Calculated properties

r2SCAN run on rutile-type SiO2 (remark: doubtful: it includes the strain energy of another functional's geometry) finished: relative energy E_rel (reference: C2 structure) = 87.83 meV/atom
r2SCAN+D3(BJ) run on MgZnO2 (R-3m) (remark: doubtful: it includes the strain energy of another functional's geometry) finished: relative energy E_rel (reference: C2 structure) = -47.52 meV/atom
PBEsol run on 3C-SiC finished: relative energy E_rel (reference: C2 structure) = -665.0 meV/atom